DFT results

formula & system & functional & remark & result \\
\hline
InGaZnO$_4$ in a low-density amorphous state at 4.75 g/cm³ & In atom (bonded to 5 O; 3.81 Å from the defect) at an O vacancy holding one H (charge -1; as H on metal; the missing O was bonded to 3 In; nearest metals In at 1.6 Å, In at 1.9 Å, In at 2.1 Å, Zn at 3.0 Å and Zn at 3.3 Å) & LAK on r2SCAN geometries & such values missed their lab check, which had only other elements; a learned potential made the glass; it may ionize in a larger cell; metals trap two of the electrons, and in HSE06 such forms are almost never as stable as charge +1 & quadrupole coupling C_Q of ¹¹⁵In 454 MHz \\
a-InGaZnO (In:Ga:Zn = 5:1:6) & In atom (bonded to 6 O at 2.13 to 2.23 Å), sample 2, generated by quenching, no defect introduced & r2SCAN with semicore states & such values missed their lab check, which had only other elements; a learned potential made the glass & quadrupole coupling C_Q of ¹¹⁵In -121 MHz \\
amorphous In-Zn oxide (In:Zn = 2:1) & In atom (bonded to 5 O; to 6 O without the defect; 3.35 Å from the defect) at interstitial H (charge -1; as a hydroxyl; nearest metals In at 2.5 Å, In at 2.8 Å, In at 2.8 Å, In at 3.1 Å and In at 3.4 Å) & HSE06 on r2SCAN geometries & such values missed their lab check, which had only other elements; a learned potential made the glass; metals trap two of the electrons, and in HSE06 such forms are almost never as stable as charge +1; includes a lasting rearrangement of the glass & quadrupole coupling C_Q of ¹¹⁵In 235 MHz \\
amorphous indium zinc oxide with an atomic In:Zn ratio of 5:1 & In atom (bonded to 5 O; to 6 O without the defect; 2.70 Å from the defect) at an O vacancy (charge +2; the missing O was bonded to 3 In and 1 Zn; nearest metals Zn at 2.5 Å, In at 2.6 Å, In at 2.7 Å, In at 2.7 Å and In at 3.0 Å) & HSE06 on r2SCAN geometries & such values missed their lab check, which had only other elements; a learned potential made the glass & quadrupole coupling C_Q of ¹¹⁵In -223 MHz \\
a-InGaZnO (In:Ga:Zn = 5:1:3) & In atom (bonded to 5 O; 3.57 Å from the defect) at an O vacancy (charge 0; the missing O was bonded to 3 In and 1 Zn; nearest metals In at 1.7 Å, In at 1.8 Å, In at 2.7 Å, Zn at 2.7 Å and In at 3.6 Å) & HSE06 on r2SCAN geometries & such values missed their lab check, which had only other elements; a learned potential made the glass & quadrupole coupling C_Q of ¹¹⁵In -306 MHz \\
a-InGaZnO (In:Ga:Zn = 3:1:1) & In atom (bonded to 5 O and 1 H; to 6 O without the defect; 1.91 Å from the defect) at an O vacancy holding one H (charge -1; as H on metal; the missing O was bonded to 2 In and 1 Zn; nearest metals In at 1.6 Å, In at 2.1 Å, In at 2.2 Å, Zn at 2.6 Å and Zn at 3.1 Å) & HSE06 on r2SCAN geometries & such values missed their lab check, which had only other elements; a learned potential made the glass; it may ionize in a larger cell; metals trap two of the electrons, and in HSE06 such forms are almost never as stable as charge +1 & quadrupole coupling C_Q of ¹¹⁵In 299 MHz \\
a-InGaZnO (In:Ga:Zn = 3:1:2) & In atom (with a share of the trapped electrons; neighbours O at 2.09, 2.23 and 2.27 Å; nearest metal In at 2.90 Å; 3.72 Å from the defect) at interstitial H (charge -1; as a hydroxyl; nearest metals Zn at 2.3 Å, Ga at 2.4 Å, Zn at 2.7 Å, In at 2.8 Å and Ga at 2.8 Å) & LAK on r2SCAN geometries & such values missed their lab check, which had only other elements; a learned potential made the glass; it may ionize in a larger cell; metals trap two of the electrons, and in HSE06 such forms are almost never as stable as charge +1; includes a lasting rearrangement of the glass & quadrupole coupling C_Q of ¹¹⁵In -287 MHz; field-gradient asymmetry η 0.45 \\
a-InGaZnO (In:Ga:Zn = 4:2:3) & In atom (bonded to 5 O at 2.08 to 2.17 Å), sample 2, generated by quenching, no defect introduced & r2SCAN with semicore states & such values missed their lab check, which had only other elements; a learned potential made the glass & quadrupole coupling C_Q of ¹¹⁵In 314 MHz \\